{"compound": "Sr2PaN3", "space_group": "Fddd", "system": "neutral N vacancy", "method": "r²SCAN+rVV10", "change of the net moment by a vacancy [μB]": 0.00}